DFT results

HSE06 hybrid DFT gives V_O with 2 N substituting for 2 adjacent O, near the amorphous SiO<sub>2</sub>/amorphous InGaZnO<sub>4</sub> interface (1.3 Å from interface 1 on the amorphous InGaZnO<sub>4</sub> side) (remark: one site in one model; the glass itself may hold the carrier; the defect moves or rebonds away from this site; includes a wider rearrangement of the stack; an unsure charge correction; this method missed its lab check) an E(+6/+5) − E<sub>V</sub>, with E<sub>V</sub> of amorphous InGaZnO<sub>4</sub> of 0.99 eV, an E(+6/+3) − E<sub>V</sub>, with E<sub>V</sub> of amorphous InGaZnO<sub>4</sub> of 1.63 eV and an E(+5/+2) − E<sub>V</sub>, with E<sub>V</sub> of amorphous InGaZnO<sub>4</sub> of 1.79 eV.